[PBEsol+D3(BJ)] SrI2 (Pbca, #61), (010) slab, 7.6-Å-thick slab: electron affinity = 2.62 eV
[PET-OMat-S (machine-learned potential)] Fe2Mn4GeSi (P-4m2, #115), neutral germanium on the manganese site (site 1 of 3), 32-atom simulation cell, with respect to the elemental phases: defect formation energy = 0.75 eV
[DFT-HSE06] InZn3Ca2 (Cm, #8), (010) slab, 4.5-Å-thick slab: calculated band gap = 0.00 eV
[DFT-r2SCAN] GdBaO2 (R-3m, #166): net moment = 1.75 μB per atom
[DFT-r2SCAN] ordered Zr0.5Ti0.5N (I4_1/amd, #141), (001) slab, 6.6-Å-thick slab: work function = 2.37 eV
[DFT-HSE06] WSc6O12 (R-3, #148), scandium-site sodium, Na doping level: 16.7%: calculated widest gap near the Fermi level = 2.180 eV, calculated gap between filled and empty levels = 1.848 eV, net spin moment of the cell = 2 μB, largest spin moment on one atom = 0.649 μB
[WC] Rh5Si3 (Pbam, #55), (010) slab, 10.1-Å-thick slab (remark: doubtful: it includes the strain energy of another functional's geometry): surface energy = 2.22 J/m²
[HISS] Ba3Ge4 (Immm, #71): calculated band gap = 0.00 eV